Simulation summary

CaTaVO₆ (#1) by r2SCAN+rVV10 => strongest infrared line 719 cm⁻¹, strength of the strongest infrared line 1872 km/mol per formula unit, strength per volume of all the infrared lines 91.04 km/mol per Å³, share of the strongest infrared line in the strength of all 18 %, highest vibration at Γ, without the longitudinal shift 904 cm⁻¹
CsYMgTe₃ (#63) by r2SCAN => strongest infrared line 119 cm⁻¹, strength of the strongest infrared line 355 km/mol per formula unit, strength per volume of all the infrared lines 4.95 km/mol per Å³, share of the strongest infrared line in the strength of all 31 %, highest vibration at Γ, without the longitudinal shift 289 cm⁻¹
TaVO₅ (#63) by LDA => strongest infrared line 739 cm⁻¹, strength of the strongest infrared line 4138 km/mol per formula unit, strength per volume of all the infrared lines 144.31 km/mol per Å³, share of the strongest infrared line in the strength of all 25 %, highest vibration at Γ, without the longitudinal shift 1067 cm⁻¹
NaN3 (I4/mcm) by r2SCAN => strongest infrared line 2149 cm⁻¹, strength of the strongest infrared line 1456 km/mol per formula unit, strength per volume of all the infrared lines 35.18 km/mol per Å³, share of the strongest infrared line in the strength of all 82 %, highest vibration at Γ, without the longitudinal shift 2149 cm⁻¹
KZn(SO₄)Cl (#85) by PBEsol => strongest infrared line 1069 cm⁻¹, strength of the strongest infrared line 2242 km/mol per formula unit, strength per volume of all the infrared lines 29.69 km/mol per Å³, share of the strongest infrared line in the strength of all 56 %, highest vibration at Γ, without the longitudinal shift 1153 cm⁻¹
KNa2B3O6 (C2/c) by r2SCAN => strongest infrared line 1439 cm⁻¹, strength of the strongest infrared line 1555 km/mol per formula unit, strength per volume of all the infrared lines 48.82 km/mol per Å³, share of the strongest infrared line in the strength of all 22 %, highest vibration at Γ, without the longitudinal shift 1565 cm⁻¹
Na₂BaTiS₄ (#122) by PBEsol => strongest infrared line 425 cm⁻¹, strength of the strongest infrared line 1154 km/mol per formula unit, strength per volume of all the infrared lines 14.94 km/mol per Å³, share of the strongest infrared line in the strength of all 41 %, highest vibration at Γ, without the longitudinal shift 445 cm⁻¹
Rb₂Ga₁₂Se₁₃ (#174) by r2SCAN+rVV10 (remark: with a line 84% as strong at 214 cm⁻¹) => strongest infrared line 204 cm⁻¹